DFT results

compound & case & functional & remark & parent-crystal ΔE vs. bulk monoclinic (P21/c) [meV per cation] \\
\hline
a free-standing (101) film of 8 cation layers cut from polar orthorhombic (Pca21) HfO2 & polar axis c, with 1 × (O replaced by 2 F) on each face per 36 Å² cell & HSE06 on r²SCAN+rVV10 geometries & not checked against measurements & 72.4 \\
a free-standing (111) film of 5 cation layers cut from non-polar orthorhombic (Pbcn) ZrO2 & indexed on a 5.0 × 5.6 × 5.2 Å cell, in-plane lattice relaxed, with areas as cut, bare & one-shot HSE06 on r²SCAN+rVV10 orbitals and geometries & not checked against measurements & 108.6 \\